r²SCAN gives IrPt2Sn4 (R-3m) a formation energy of -0.42 eV per atom. HSE predicts that rhombohedral BaCaPtAl (R3m, No. 160) has a formation energy of -0.68 eV per atom. r²SCAN gives orthorhombic GaAl7Sb4As4 (Pmm2, No. 25) a formation energy of -0.39 eV per atom. DFT-LDA predicts that monoclinic Cu8Sn3 (C2/m, No. 12) (remark: doubtful: it includes the strain energy of another functional's geometry) has a formation energy of 0.11 eV per atom. r2SCAN+D3(BJ)-ATM predicts that monoclinic Na2LaSbTe3S (Pm, No. 6) has a formation energy of -1.19 eV per atom. DFT-LDA gives orthorhombic ZrTe5 (Cmcm, No. 63) (remark: doubtful: it includes the strain energy of another functional's geometry) a formation energy of -0.47 eV per atom. MS-B86bl gives tetragonal Ti4P5 (I4/m, No. 87) a formation energy of -0.90 eV per atom. mBEEF predicts that Nb3Co2RuSi3 (Amm2) (remark: doubtful: it includes the strain energy of another functional's geometry) has a formation energy of -0.59 eV per atom. GGA-PBEsol gives tetragonal TiMo5Al2 (P-4m2, No. 115) a formation energy of -0.27 eV per atom. GGA-PBEsol gives orthorhombic EuIrSn2 (Cmcm, No. 63) a formation energy of -0.67 eV per atom. rMS-RPBEl predicts that monoclinic CuSnS3 (P2_1/m, No. 11) (remark: doubtful: it includes the strain energy of another functional's geometry) has a formation energy of -0.08 eV per atom. HSE predicts that trigonal Ta2WMoC4 (P3m1, No. 156) (remark: doubtful: it includes the strain energy of another functional's geometry) has a formation energy of -0.22 eV per atom. r²SCAN gives Lu2HfIn5 (Cmmm) a formation energy of -0.36 eV per atom. DFT-LDA predicts that orthorhombic Y3Ag2PdSi2Ge (Amm2, No. 38) (remark: doubtful: it includes the strain energy of another functional's geometry) has a formation energy of -0.80 eV per atom. DFT-LDA gives RhPt4Al5 (P4/m) (remark: doubtful: it includes the strain energy of another functional's geometry) a formation energy of -0.95 eV per atom. HSE predicts that orthorhombic Au2Ag6Sb (Immm, No. 71) (remark: doubtful: it includes the strain energy of another functional's geometry) has a formation energy of -0.01 eV per atom. MS-B86bl gives LaNiZn (P-62m) a formation energy of -0.35 eV per atom. r²SCAN gives monoclinic Cd3Al2GaAs3Se3 (Cm, No. 8) a formation energy of -0.64 eV per atom. HSE gives CoGe2 (C2/m) (remark: doubtful: it includes the strain energy of another functional's geometry) a formation energy of 0.10 eV per atom. GGA-PBEsol predicts that cubic CaAlF6 (Fm-3m, No. 225) has a formation energy of -3.19 eV per atom. HSE predicts that monoclinic La2CoPtO6 (P2_1/c, No. 14) (remark: doubtful: it includes the strain energy of another functional's geometry) has a formation energy of -2.32 eV per atom. MS0 predicts that LaRh2B2N (I4/mmm) (remark: doubtful: it includes the strain energy of another functional's geometry) has a formation energy of -0.96 eV per atom. PET-OMAD-S (machine-learned potential) gives Hf2Nb3MoN6 (Amm2) a formation energy of -1.36 eV per atom. optB86b-vdW predicts that orthorhombic NiSi (Pnma, No. 62) (remark: doubtful: it includes the strain energy of another functional's geometry) has a formation energy of -0.50 eV per atom. In the lab, it shows a formation enthalpy of -83.9 kJ/mol (298 K).